DFT results

reaction AlH3* + CuCl* → AlH3Cl* + Cu* on θ-CuAl2(101) by non-spin-polarized r2SCAN+rVV10//rev-vdW-DF2 (remark: the same calculation in rev-vdW-DF2 missed its lab check; these minima needn't be the lowest) → activation barrier of the forward step, referenced to the local minimum just before the saddle point 0.255 eV, reverse activation energy relative to the adjacent product-side local minimum 0.005 eV
reaction CH3C(CH2)CH2* → tmm* + H* on HfN(100), tmm: trimethylenemethane by non-spin-polarized r2SCAN+rVV10//rev-vdW-DF2 (remark: the same calculation in rev-vdW-DF2 missed its lab check; these minima needn't be the lowest) → activation barrier of the forward step, referenced to the local minimum just before the saddle point 1.254 eV, reverse activation energy relative to the adjacent product-side local minimum 0.353 eV